1. Ba4SbBr5 in C2/m: mBEEF (remark: doubtful: it includes the strain energy of another functional's geometry) heat of formation -2.26 eV/atom
2. CrSeI in No. 59, two-dimensional structure, 1L: r2SCAN+rVV10 heat of formation -0.83 eV/atom
3. Ni2AgIn2 in No. 164: PET-OMat-S (machine-learned potential) heat of formation -0.03 eV/atom
4. Hf12TeS3 in P1: SevenNet-l3i5 (machine-learned potential) heat of formation -0.66 eV/atom
5. LaGaSe2 in No. 6: r²SCAN heat of formation -1.60 eV/atom
6. ordered Mg0.5Cd0.5Se0.25Te0.75 in No. 38: PBEsol heat of formation -0.66 eV/atom
7. Ti6Al2O in No. 164: PBEsol heat of formation -0.90 eV/atom
8. ordered SrSi0.5Ge0.5S3 in No. 225: WC heat of formation -0.93 eV/atom
9. Ni7PdSe8 in P-3m1: PBEsol heat of formation -0.29 eV/atom
10. Mg12PdIn3 in No. 123: r²SCAN heat of formation -0.17 eV/atom
11. V2RuIrRh8 in No. 12: HSE06 heat of formation -0.34 eV/atom
12. Hf5MnRh4 in No. 123: r²SCAN heat of formation -0.74 eV/atom
13. ScBiTe3 in No. 160, two-dimensional structure, 1L: r2SCAN+D3(BJ) heat of formation -0.76 eV/atom
14. Mg4Rh2PtAu in No. 166: r2SCAN+SOC (remark: doubtful: it includes the strain energy of another functional's geometry) heat of formation -0.66 eV/atom
15. V4CuTe8 in F-43m: PET-OMat-S (machine-learned potential) heat of formation -0.32 eV/atom
16. cementite-type Cr3C: HSE06 (remark: doubtful: it includes the strain energy of another functional's geometry) heat of formation 0.72 eV/atom